DFT results

Sc2Zr3Ti3P4 (Pmm2) (1 + 1 superlattice) was studied in LAK (remark: doubtful: it includes the strain energy of another functional's geometry), where its ΔHf equals -1.01 eV/atom. orthorhombic Hf2Ti2In (Pmmn, orthorhombic) (2/2 superlattice) was studied in BLYP (remark: doubtful: it includes the strain energy of another functional's geometry), where its ΔHf equals 0.02 eV/atom. Within PBEsol+DMFT, tetragonal FeMoCoPt (P4/mmm, tetragonal) (2/2 superlattice) is found to have a maximum PM-phase persistent d-shell moment of 2.283 μ_B and a maximum equal-time d-shell moment of 2.633 μ_B. monoclinic BaSrSb4 (Pm, monoclinic) (1/1 superlattice) was studied in DFT (r2SCAN), where its average distance d_avg from Sr to the 10 nearest atoms equals 3.550 Å and its average distance d_avg from Ba to the 10 nearest atoms equals 3.694 Å. Within hybrid DFT (HSE06), orthorhombic TaSnS3Se (Pmc21, orthorhombic) is found to have a calculated bandgap of 0.00 eV. Yb2Eu2Bi2O (I4/mmm) (1 + 1 superlattice) was studied in DFT-PBEsol (remark: 4f moments left out), where its electronic DOS in a window of about ±0.4 eV centered on the Fermi energy equals 1.848 states/eV per atom, its spin polarisation of the electronic states near the Fermi level equals 98.10 % and its maximum local spin moment equals 6.615 μ_B. Within DFT (r2SCAN), monoclinic V2Rh (C2/m, monoclinic) is found to have an average distance d_avg from V to the 8 nearest atoms of 2.578 Å. Within DFT (LDA), a sheet of GeP (2L, parallel orientation, P eclipsing P) is found to have a conduction band minimum below the vacuum level of 4.88 eV. Within DFT-PBEsol, tetragonal Ti2Rh (I4/mmm, tetragonal) is found to have an electronic DOS in a window of about ±0.4 eV centered on the Fermi energy of 0.631 states/eV per atom. tetragonal ZnSe (P42/mnm, tetragonal) was studied in DFT (r2SCAN), where its hole conductivity effective mass (directional harmonic mean) equals 0.419 m_0. As measured, ZnSe (phase not stated) has a hole mass of 0.6 m_e (300 K, zincblende and wurtzite not distinguished). Within DFT (r2SCAN), VWB4 (Pmmm) (1 + 1 superlattice) is found to have a cell volume per atom of 8.3 Å³ per atom. Within hybrid DFT (HSE06), trigonal Co2AlSi2 (P-3m1, trigonal) is found to have an electronic DOS in a window of about ±0.4 eV centered on the Fermi energy of 0.232 states/eV per atom. Within DFT-PBEsol, tetragonal Mg2TiVIr2Zn2 (P-4m2, tetragonal) (1/1 superlattice) is found to have an electronic DOS in a window of about ±0.4 eV centered on the Fermi energy of 0.606 states/eV per atom. rhombohedral MgZr2 (R-3m, rhombohedral) was studied in HSE03, where its electronic DOS in a window of about ±0.4 eV centered on the Fermi energy equals 0.571 states/eV per atom. Cr3Mo3Ge2 (R32) (1 + 1 superlattice) was studied in hybrid DFT (HSE06), where its cell volume per atom equals 13.2 Å³ per atom. Within DFT (r2SCAN), Zr2Ti2Ag (Cmmm) (1 + 1 superlattice) is found to have a D_calc of 6.550 g cm⁻³, a mean nearest-neighbor separation of 2.983 Å, a cell length a of 4.334 Å, a unit-cell parameter b of 21.15 Å, a lattice constant c of 4.272 Å and an average distance d_avg from Zr to the 12 nearest atoms of 3.031 Å. ZrMnCoPb (F-43m) was studied in PET-OMat-S (machine-learned potential) (remark: not the ground state), where its Poisson's ratio (Voigt–Reuss–Hill average) equals 0.319, its vL (polycrystal) equals 4.718 km/s, its transverse elastic wave velocity in the polycrystal equals 2.433 km/s and its θD from the mean sound velocity equals 321.2 K. tetragonal SrCdBiH (P4/nmm, tetragonal) was studied in DFT-PBEsol, where its cell volume per atom equals 23.0 Å³ per atom. Within DFT-PBEsol, inverse Heusler Fe2CoSi is found to have a ΔHf of -0.43 eV/atom. tetragonal TaNb2Si2 (P4/mbm, tetragonal) was studied in TM (remark: doubtful: it includes the strain energy of another functional's geometry), where its ΔHf equals -0.79 eV/atom. orthorhombic Ca2Pb4Te3Se3 (Pmmm, orthorhombic) (1/1 superlattice) was studied in DFT (LDA) (remark: doubtful: it includes the strain energy of another functional's geometry), where its ΔHf equals -0.85 eV/atom. rhombohedral TaSeS (R3m, rhombohedral) (2/2 superlattice) was studied in rev-vdW-DF2, where its cell volume per atom equals 20.6 Å³ per atom. rhombohedral Hf3Nb3Sn2 (R32, rhombohedral) (1/1 superlattice) was studied in PET-OMat-S (machine-learned potential), where its isotropic shear modulus μ (Hill approximation) equals 34.02 GPa, its Hill Young's modulus EH equals 93.49 GPa, its Γ-point frequency of the computational cell's topmost phonon branch equals 217.6 cm-1, its Poisson's ratio (Voigt–Reuss–Hill average) equals 0.374, its vL (polycrystal) equals 3.966 km/s and its transverse elastic wave velocity in the polycrystal equals 1.780 km/s. tetragonal Pt4Ag2InGa (P4/mmm, tetragonal) (2/2 superlattice) was studied in DFT-PBEsol, where its ΔHf equals -0.31 eV/atom.